Calculated properties

- amorphous SiO2 of ordinary density, built by bond switching, reaction Si-O + H2O → Si-OH + H-O of one molecule with one Si-O bond, at one 1.63 Å bond picked for a low transition state, with the attacked Si bonded to 4 O, and the leaving O to 2 Si at an angle of 130° to the bond, with the molecule beside it, before it reacts: r²SCAN+rVV10 (remark: the glass is a bond-switching model) Si–O distance for the scissile bond (attacked to departing atom) 1.67 Å, separation between the Si under attack and the incoming molecule's O 1.99 Å, distance of the transferred hydrogen atom from the molecule's oxygen atom 0.98 Å, distance between the leaving O and the transferred H 2.25 Å